Simulation summary

We ran optB88-vdW on rev-vdW-DF2 geometries on an ordered monolayer of the phosphonic acid C11H25O3P (R-PO(OH)2 → RPO3H* + H*, R = undecyl, H* on a surface anion) on unmodified Cu₂O (111) surface (4.84 molecules/nm², 3 per cell) (remark: not checked against measurements; a non-stoichiometric surface may be more stable; not every molecule is bonded to the surface; protons moved, so the layer isn't quite the equation's product; includes a rearrangement of the surface) and found that its reaction energy per molecule relative to the uncoated surface and gas-phase molecules (negative = favorable) is -3.27 eV.
When a fluorine–fluorine defect pair (Fᵢ–Fᵢ) in ZnGaInO₄ (P2/m) (Ga and Zn ordered in rows, charge -1, spin 1/2, about Cs symmetry, nucleus: Zn with 6 O at 2.00 to 2.29 Å, 2.24 Å from the atom with the most spin) is calculated with r²SCAN on HSE06 geometries (remark: this charge is never the stable one; the sign means little, as η is near 1), the eQV_zz/h (⁶⁷Zn) is -9.53 MHz.
When a Hf atom (bonded to 6 O at 1.99 to 2.21 Å; bonded to the added O; 3.1 Å into the monoclinic HfO2(010) from the electrode's outer plane) at interstitial O (1.7 Å into the monoclinic HfO2(010) from the electrode's outer plane) in a stack of (010)-oriented monoclinic HfO₂ between two (001)-oriented TiN electrodes with O added at an areal density of 3.7 nm⁻² is calculated with r²SCAN ΔSCF (remark: atoms' shifts narrowly missed their lab check; one small model of the interface; includes a wider rearrangement of the stack; a final state screened by an electron from the metal, up to 1 eV under the poorly screened one; the shift's zero is unsure by a few tenths of an eV; the frozen core made Hf's shifts 21% too large in test molecules), the hafnium 4f core-electron binding energy relative to its average between 3 and 5.5 Å from the metal in defect-free monoclinic HfO₂(010) is -0.32 eV.
We ran ωB97M-V//r²SCAN+rVV10 on atomic Cl/GaN(10-10), clean surface (coverage of 1.01 nm⁻²) (remark: not checked against measurements) and found that its adsorption energy E_ads (negative = exothermic) is -2.69 eV and its adsorption energy per half Cl₂ molecule consumed, free Cl₂ as reference is -1.44 eV.
We ran harmonic transition-state theory on RPBE//rev-vdW-DF2 on the reaction Rh(cod)(Cp)* → Rh(cyclo[CCHCHCHCH])(cod)* + H* on Rh(111) precovered with 3.8 NH per nm² (1.57 nm² cell, cod: 1,5-cyclooctadiene) (remark: may be too fast, as any rise to the separated fragments isn't counted; the reactant is unbound in this method, so this means little) and found that its base-10 logarithm of the forward reaction rate constant in s⁻¹ at 200 °C is 6.3, its base-10 logarithm of the forward reaction rate constant in s⁻¹ at 300 °C is 7.4 and its base-10 logarithm of the forward reaction rate constant in s⁻¹ at 400 °C is 8.2.
When the reaction OH(surface) + HCl(g) → Cl(surface) + H2O(g) on (101) surface of α-cristobalite SiO₂ with 4.9 single silanols per nm², after replacing 3.7 OH per nm² with Cl (surface area of 1.63 nm² per cell) is calculated with HSE06//r²SCAN+rVV10 (remark: not checked against measurements), the avg. reaction energy, zero to current coverage is 0.19 eV and the mean reaction energy between 2.5 nm⁻² and this coverage is 0.20 eV.
We ran r2SCAN meta-GGA on Ga on Si's site next to interstitial C in diamond cubic Si (Fd-3m) (net spin 0 μB at charge +1 and 1 μB at charge 0, in a metastable form at charge +1) (remark: one charge would lose its carrier to a band; such values missed their lab check) and found that its lattice relaxation energy in charge state +1, starting from the relaxed structure of charge state 0 is 0.03 eV, its Huang–Rhys factor on the q = +1 potential energy surface, starting from the q = 0 structure is 1.4, its 1D effective phonon energy ħΩ, charge +1, +1/0 CCD is 25 meV, its lattice relaxation energy in charge state 0, starting from the relaxed structure of charge state +1 is 0.04 eV, its Huang–Rhys factor on the q = 0 potential energy surface, starting from the q = +1 structure is 1.4 and its 1D effective phonon energy ħΩ, charge 0, +1/0 CCD is 26 meV.
We ran r²SCAN molecular dynamics on the recoil ejection of H from the surface of initially bare W(110), then modified (added H: 4.7 per nm²) (kick along the outward normal to the H atom, which has 3 H-W bonds to the surface and is outermost, 0.85 nm² cell at 0 K) (remark: this method missed its lab check on differences between elements' cohesive energies; from the kinematics of one elastic head-on hit from behind, so not a sputtering threshold) and found that its kinematic minimum of the He ion energy for producing the threshold recoil is 5.04 eV, its kinematic minimum of the Ne ion energy for producing the threshold recoil is 17.9 eV, its kinematic minimum of the Ar ion energy for producing the threshold recoil is 33.8 eV, its kinematic minimum of the Kr ion energy for producing the threshold recoil is 69.0 eV, its kinematic minimum of the Xe ion energy for producing the threshold recoil is 107 eV and its incident e⁻ energy at the onset of ejection by direct momentum transfer is 1.49 keV.
We ran DD-PBE0 on HSE06 geometries on an aluminum self-interstitial in wurtzite AlN (P6₃mc) (charge +2, spin 1/2, about C3v symmetry, nucleus: N with 4 Al at 1.87 to 1.89 Å, 5.7 Å from the atom with the most spin, mean of 3 alike) (remark: this charge is never the stable one) and found that its e²Qq/h (¹⁴N) is -0.17 MHz and its Voronoi atomic spin population ρ is 0.006 electrons.
We ran ωB97M-V/SMD//B3LYP-D4 on the aqueous cleavage of the Si-N bond of Si(OPO(OH)2)(OH)2-NHSiH3 (a cluster model of nitride in phosphoric acid) by HF (microsolvated by 3 extra waters, 1 mol/L etchant, associative route) (remark: this method missed its lab check; ωB97M-V's Si-N barriers are far below those from measured etch rates) and found that its Gibbs free energy barrier at 25 °C (largest rise from the reactants or any preceding minimum) is 23.5 kJ mol⁻¹ and its log₁₀(k_TST/s⁻¹) per bond (25 °C, [etchant] = 1 M) is 8.7.
When the homogeneous gas-phase protolytic reaction between Ir(CH₂CHCH₂)(CO)₃ and CH₃OH producing Ir(CH₃O)(CO)₃ and CH₃CHCH₂ is calculated with ωB97X-D3(BJ), the distance between the Ir and C atoms of the reacting bond in the first reactant is 2.13 Å, the BO_Mayer(Ir–C) of the reacting bond in reactant 1 is 1.79, the Hirshfeld partial charge on the Ir atom of the first reactant is 0.07 e, the reacting H-O bond distance in reactant 2 is 0.96 Å and the Mayer's bond order for the reacting hydrogen-oxygen bond in the second-listed reactant is 0.98.
We ran rev-vdW-DF2 on CO adsorbed on Mo(110) with an C precoverage of 5.3 nm⁻² (in-plane cell area 1.12 nm²) (remark: the surface itself rearranges; the layer has a lower arrangement that the search missed) and found that its net adsorbate charge (Bader partitioning of the electron density) is -1.15 e, its ΔΦ_ads is -0.09 eV and its highest harmonic wavenumber of the adsorbate is 1203 1/cm.
When an isolated pair of neutral N and Al atoms (lowest electronic state found, positive if the Al end is positive) is calculated with scalar-relativistic r²SCAN, the electric dipole moment μ(r = 0.3 Å) is -0.86 D, the electric dipole moment μ(r = 0.35 Å) is -0.75 D, the electric dipole moment μ(r = 0.4 Å) is -0.99 D, the electric dipole moment μ(r = 0.45 Å) is -1.27 D, the electric dipole moment μ(r = 0.5 Å) is -1.43 D and the electric dipole moment μ(r = 0.6 Å) is -1.39 D.
When the reaction CuCl* → Cu* + Cl* on Al-terminated θ-CuAl2(001) precovered with 2.7 Al per nm² (in-plane cell area 1.46 nm²) is calculated with harmonic transition-state theory on RPBE//rev-vdW-DF2 (remark: the saddle has no imaginary mode on a rigid slab), the common logarithm of the rate constant of the back reaction in s⁻¹ per site, at 300 °C and unit coverages is 8.3 and the log10 of the reaction probability per gas-surface collision at 300 °C is 0.0.
When one impact of a neutral 25 eV Ar atom on MoS₂ in the monolayer limit (incident along the normal, on a line that passes 0.98 Å from S at the top and 1.12 Å from Mo 1.6 Å below the top, slab at 0 K, depths below the host's highest atom, negative above it) is calculated with r²SCAN molecular dynamics (remark: one trajectory, not a mean), the depth of the impinging particle after 1.2 fs of simulation time is -3.57 Å, the depth of the impinging particle after 7.1 fs of simulation time is -2.92 Å, the depth of the impinging particle after 13.1 fs of simulation time is -2.27 Å, the depth of the impinging particle after 19.3 fs of simulation time is -1.63 Å, the depth of the impinging particle after 26.6 fs of simulation time is -1.00 Å and the depth of the impinging particle after 39.6 fs of simulation time is -0.40 Å.
When the complexation equilibrium [Mg(H₂O)₆]²⁺ + F⁻ ⇌ [MgF(H₂O)₅]⁺ + H₂O in water is calculated with ωB97M-V/SMD//B3LYP-D4 with 12 explicit outer waters (remark: this method missed its lab check; the method's mean absolute error on like measurements is 1.8 log units), the log10 of the complex formation constant at 25 °C is 3.6 and the standard Gibbs free energy of reaction at 25 °C is -20.5 kJ mol⁻¹.
When the gas-phase reaction IrCp(cod) + NH3 → Ir(NH2)(cod) + CpH (cod: 1,5-cyclooctadiene) is calculated with r²SCAN-D4//PBE0-D3(BJ) (remark: not checked against measurements; a species has a lower, rearranged form), the 298 K reaction enthalpy is 208.2 kJ mol⁻¹.
When the reaction Ta(NMe2)5 → Ta(NMe2)4* + NMe2* (Ta(NMe2)5 = pentakis(dimethylamido)tantalum) at a full inhibitor layer of bis(dimethylamino)dimethylsilane (bound by SiMe2(NMe2)2 → SiC6H17N2* + ½ H2; 1.9 per nm²), less one molecule per cell, on clean (0001) facet of Ru (A = 1.57 nm², P = 10 Pa) is calculated with transition-state theory on r²SCAN+rVV10 (remark: not checked against measurements; an unconfirmed saddle; the inhibitors move aside, over an unknown barrier; with estimated vibrations), the lg(A/s⁻¹) for the forward reaction of the adsorbed reactant, T = 250 °C is 9.0 and the log10(k/s⁻¹) from the adsorbed state at 250 °C is 1.0.
When a short-circuited Zr(0001)/Hf₀.₅Zr₀.₅O₂(001)/Zr(0001) capacitor with a polar Pca2_1 film (8 cation layers, ordered alloy, hcp Zr strained to match the film, abrupt interfaces, single domain, polarization referenced to cubic fluorite) is calculated with r²SCAN+rVV10 (remark: this method missed its lab check; the electrode is strained by up to 6.6%; an electrode reconstructed; includes any change in the interface's bonding), the Φn(P away from electrode) − Φn(P toward electrode) is -0.45 eV, the thick-film-scaled change in the interfacial barrier EC − EF on ferroelectric switching (P away from minus toward the electrode) is -0.39 eV and the effective screening length λ_eff is -0.032 Å.
We ran PBE0-D3(BJ) on r²SCAN+rVV10 geometries on one H2O molecule in OSG (SiCOH) with one methyl group per three Si atoms (modeled as Si₃₀C₁₀O₅₅H₃₀) (at the bottleneck of one simulation cell, centered 0.85 Å from the nearest atom of the unperturbed glass, shortest guest–host contact H···O 1.95 Å) (remark: not checked against measurements; the glass is a bond-switching model; a lower path may be missing) and found that its permeation barrier (highest point on the lowest-barrier path through the glass, relative to the free gas) is 0.12 eV and its activation energy for diffusion, from the most stable site to the top of the easiest path through the glass is 0.57 eV.
We ran RPBE ΔSCF on r²SCAN+rVV10 geometries on a surface Co atom (bonded to 9 Co, and to O of the adsorbate; 0.1 Å above the adsorbate-free surface's top heavy atom; one of 4 alike) beside reacted H2O2 (split into 2 × OH (on Co)) on uncovered (0001) face of cobalt (surface coverage 1.19 nm⁻²) (remark: its calibration, in a metal, may not carry over; other products may be lower; about the mean of a spin-split line) and found that its EB(Co 2p3/2) (EF = 0, calibrated to one experimental line) is 778.14 eV.
We ran HSE06 on r²SCAN+rVV10 geometries on the SnS-type GeSe monolayer (at -2% strain along the zigzag axis with the other axis held, in a form with no polar shift, on the polar form's lattice) (remark: not checked against measurements) and found that its total-energy difference E − E(polar) is 531.43 meV per 4-atom cell.
We ran harmonic transition-state theory on RPBE//rev-vdW-DF2 on splitting of chemisorbed CH₂CHCH into adsorbed CHCHCH and a hydrogen adatom on Si-terminated WSi₂(112) with the tetragonal structure and found that its base-10 logarithm of the forward reaction rate constant in s⁻¹ at 200 °C is -1.8, its base-10 logarithm of the forward reaction rate constant in s⁻¹ at 300 °C is 0.9, its base-10 logarithm of the forward reaction rate constant in s⁻¹ at 400 °C is 2.7 and its common logarithm of the rate constant of the back reaction in s⁻¹ per site, at 300 °C and unit coverages is 0.5.
When one yttrium atom on an unsupported, defect-free monolayer of 1T-PtS₂ is calculated with rev-vdW-DF2 on r²SCAN+rVV10 geometries (remark: not checked against measurements; a trap on the path costs more to leave), the out-of-plane migration barrier through the layer from the landing site is 1.33 eV.